Simulation summary

Calculations on the ligand transfer F* + SiCl(CH3)3 → Cl* + SiF(CH3)3, which hands Cl to a top Al atom (originally bonded to 3 O and 3 F) on surface-fluorinated α-Al2O3(0001), 15.3 F nm⁻² (1.37 nm^2 surface supercell) with transition-state theory on rev-vdW-DF2//r²SCAN+rVV10 (remark: r2SCAN+rVV10 missed its lab check on barriers; a lower path may exist; a surface atom is also pulled from its site) yield a log10 of the rate constant (s⁻¹) from the adsorbed state at 150 °C of -15.7, a log10 of the rate constant (s⁻¹) from the adsorbed state at 250 °C of -10.1 and a log10 of the rate constant (s⁻¹) from the adsorbed state at 350 °C of -6.3.

With r²SCAN+rVV10//rev-vdW-DF2, we obtain for the reaction Ni(tmeda)(C2H5)Cl* → Ni(tmeda)(C2H4)Cl* + H* on Al-terminated Ni2Al3(10-11) (tmeda: tetramethylethylenediamine) (remark: the same calculation in rev-vdW-DF2 missed its lab check; a bond is so stretched that an adsorbate may be little more than its pieces; a pose with a barely broken bond is lower; further bonds break past the saddle) an activation barrier relative to the adsorbed reactant of 1.50 eV.

Calculations on an N atom (in C7H13N2Ti; bonded to 2 H and Ti; accepting an H bond from N, donating an H bond to N) of the adsorbed product of the step N-Ti(C5H5)(NMe2)2* + NH3 → N-Ti(C5H5)(NH2)(NMe2)* + HNMe2 (earlier: TiCp(NMe2)3 binds at N-H and loses NMe2 as HNMe2) on TiN(111) with a complete NH monolayer at the would-be N positions (surface coverage 1.08 nm⁻²) with r²SCAN ΔSCF on r²SCAN+rVV10 geometries (remark: its lab check passed, but had no case like this; an idealized termination; the product may have lower forms) yield a N 1s initial-state shift vs. the substrate line of -0.34 eV.

With harmonic transition-state theory on optB88-vdW//rev-vdW-DF2, we obtain for the reaction C2H6* → 2 CH3* on Al-terminated D023-ZrAl3(110) (remark: the same calculation in rev-vdW-DF2 missed its lab check on barriers) a log10 kf(200 °C) in s⁻¹ of -15.0, a log10 kf(300 °C) in s⁻¹ of -10.4, a log10 kf(400 °C) in s⁻¹ of -7.1, a log10 of the site-normalized backward rate constant in s⁻¹ at unit coverages, 300 °C of -11.2 and a log₁₀ of the surface reaction probability per collision from the gas phase at 300 °C of -21.9.

With rev-vdW-DF2, we obtain for CHCHCCHCH on the (100) surface of iridium a total net Bader charge summed over the adsorbate atoms of -0.58 e, a work-function difference between the surface with and without the adsorbate, one adsorbate per 1.19 nm² of -0.77 eV and a harmonic ν_max of the adsorbate of 3022 cm-1.

Calculations on polar o-Hf0.5Zr0.5O2 with 6.25% of the cations replaced by Pr and 1.56% of the O sites left vacant as compensation (fully relaxed at zero stress, one Hf15Zr15Pr2O63 special quasirandom structure, uniform switching path that exchanges the polar and spacer layers) with r²SCAN+rVV10 yield an average anion displacement during polarization switching, measured against the cations of 0.524 Å and a path-averaged effective charge of an anion of -1.95 e.

Calculations on SiH3CH3* dissociation to CH3* and SiH3* on the Si-terminated NbSi2(10-12) surface at a precoverage of 16.9 Nb nm⁻² (cell cross-section 1.53 nm^2) with r²SCAN+rVV10//rev-vdW-DF2 (remark: the same calculation in rev-vdW-DF2 missed its lab check on clean surfaces' barriers; the surface itself rearranges; the layer rearranges into a lower form than its reference; an adsorbed state may be short-lived; the layer is metastable; only an estimate, as no saddle converged) yield an activation barrier for the back reaction starting from separately adsorbed products of 0.90 eV.

Calculations on Mn substituting for Al at the coincidence interface of RuAl(110) with Ta-terminated WC-type TaN(0001) (area per solute 1.51 nm², supercell with 6:10 surface cells, rotation angle 24.7°, in-plane strains in TaN of 1.6% and -0.5%) with RPBE (remark: not checked against measurements; an idealized interface, with no sites tried inside the TaN) yield an energy of the solute at its most stable segregation site minus that on a substitutional site in bulk RuAl of -0.07 eV.

Calculations on an F atom (in F2S; bonded to S; one of 2 alike) of reacted SF4 (split into F2S (on Ge) and 2 × F (on Ge)) on clean Ge(100)-p(2×2) with buckled dimers (surface coverage 0.78 nm⁻²) with HSE06 ΔSCF on r²SCAN+rVV10 geometries (remark: not checked against measurements; other products may be lower; less sure, as electrons probably drifted into a level that the hole pulls down) yield a F 1s binding energy shift with respect to the mean F bonded to S in the free SF4 molecule (4 atoms) of -3.06 eV.

With LAK ΔSCF on r²SCAN geometries, we obtain for an O atom (bonded to 2 Si at 1.62 to 1.65 Å with an angle of 141°; 1.9 Å from the defect's centre; 3.3 Å into the amorphous SiO2 from the electrode's outer plane) at an O vacancy (1.7 Å into the amorphous SiO2 from the electrode's outer plane) in a stack of W(110)/a-SiO2/W(110) stack with 1.8 extra O atoms per nm² (remark: atoms' shifts narrowly missed their lab check; one small model of the interface; the stack has a lower, rebuilt form) an O 1s core-level shift relative to the same atom in the defect-free structure of -0.72 eV.

With HSE06 hybrid DFT, we obtain for Mg on Ga's site next to Zn on Ga's site in wurtzite GaN (space group P63mc) (charge 0, spin 1, about Cs symmetry, nucleus: Ga with 4 N at 1.94 to 1.95 Å, 4.91 Å from the atom with the most spin, mean of 2 alike) (remark: probably depends on the cell's size; the isotropic part lacks core polarization) an A_iso(⁶⁹Ga) of -22.3 MHz and a Ga-69 dipolar hyperfine constant A_dip (A∥ = A_iso + 2A_dip) of 1.05 MHz.

Calculations on Li in an interstitial position (Li(i)) in ordered Hf0.5Zr0.5O2 (space group Cmmm, #65) with r2SCAN meta-GGA yield a QTAIM charge of the Li atom with the defect in the +1 charge state of 0.87 e.